Simulation summary

With HSE06 on r2SCAN+rVV10 geometries, we obtain for Cd-substituted polar orthorhombic Hf0.5Zr0.5O2 with Cd on 3.12% of cation sites and 1.56% of the O sites vacant to compensate it (σ = 0, Zr16Hf15CdO63 SQS (one configuration), lowest path found for P reversal of 32 f.u., no constraint on the path) a computed band-gap energy (at the transition state) of 5.20 eV.

Calculations on perovskite SrTiO3 with 1 Mg_Ti and 2 Ta_Ti substitutions in 8 formula units (most stable configuration found, fully relaxed cell, P1 symmetry) with DD-PBE0 on r2SCAN+rVV10 geometries (remark: not checked against measurements; its symmetry isn't settled) yield a computed band-gap energy of 3.68 eV.

Calculations on layer-ordered Sc-substituted AlN (layered hexagonal, no buckling allowed, 33.3 cation% Sc in total, all in alternate basal planes) (fully relaxed Al32Sc16N48 supercell) with PBEsol (remark: the same calculation in HSE06 missed its lab check) yield a computed band-gap energy (counting any defect levels) of 1.99 eV.

Calculations on Pbcn-phase HfO2 with Ti substituting 6.25% of the cations (stress-free, Hf30Ti2O64 SQS supercell, one configuration) with HSE06 on r2SCAN+rVV10 geometries (remark: not checked against measurements) yield a computed band-gap energy (counting any defect levels) of 5.28 eV.

Calculations on polar orthorhombic (Pca21) Hf0.5Zr0.5O2 with Y on 6.25% of the cation sites, Gd on 6.25% of the cation sites and compensating vacancies on 3.12% of the O sites (stress-free, one quasi-random Hf14Zr14Y2Gd2O62 cell) with HSE06 on r2SCAN+rVV10 geometries (remark: not checked against measurements; 4f levels left out) yield a computed band-gap energy (counting any defect levels) of 5.25 eV.

With r2SCAN+rVV10, we obtain for tetragonal P42/nmc ZrO2 with Al substituting 6.25% of the cation sites and charge-compensating vacancies on 1.56% of the O sites (epitaxial constraint: polar phase (111), biaxial strain +3%, orientation of lowest energy for this phase, 1 SQS, Zr30Al2O63) (remark: not checked against measurements; the tetragonal cell is distorted, and is tetragonal only on average) a computed band-gap energy (counting any defect levels) of 4.34 eV.

Calculations on the 180° domain wall on (010) in polar orthorhombic (Pca21) HfO2 (with the tetragonal pattern reversed and the polar layers shifted by half a cell, at -2% biaxial strain across the polar axis) with r2SCAN+rVV10 (remark: not checked against measurements) yield a computed band-gap energy (of a single domain, on the supercell's k-mesh) of 4.97 eV, a computed band-gap energy (with the walls, on the supercell's k-mesh) of 4.15 eV, an E_VBM − E_VBM(single domain) of 0.54 eV and a ΔE_CBM (vs. single domain) of -0.28 eV.

With HSE06 on r2SCAN+rVV10 geometries, we obtain for Ti-doped polar orthorhombic HfO2 (Pca2₁) with Ti on 6.25% of cation sites ((111) film, -2% biaxial strain, one Hf30Ti2O64 SQS) (remark: not checked against measurements) a computed band-gap energy (counting any defect levels) of 4.74 eV.

Calculations on wurtzite GaN alloyed with B at 4.17% of the cation sites ((0001) film, 0% biaxial strain, one Ga46B2N48 SQS, lowest-barrier unconstrained switching path found, 48 f.u.) with HSE06 on r2SCAN+rVV10 geometries yield a computed band-gap energy (at the transition state) of 3.28 eV.

Calculations on rutile TiO2 codoped with 1 Sc_Ti and 1 Sb_Ti per 8 f.u. (space group C2/m, lowest-energy configuration sampled, fully relaxed at zero pressure) with DD-PBE0 on r2SCAN+rVV10 geometries (remark: not checked against measurements) yield a computed band-gap energy of 3.44 eV.

Calculations on anatase TiO2 with 1 Ba for Ti and 2 interstitial H in 16 formula units (lowest arrangement found, stress-free, space group C2) with DD-PBE0 on r2SCAN+rVV10 geometries (remark: not checked against measurements) yield a computed band-gap energy of 3.55 eV.

Calculations on perovskite-structured SrTiO3 (film orientation: (111), biaxial strain: +1%, space group: Cc, No. 9) with DD-PBE0 on r2SCAN+rVV10 geometries (remark: not checked against measurements) yield a computed band-gap energy of 3.50 eV.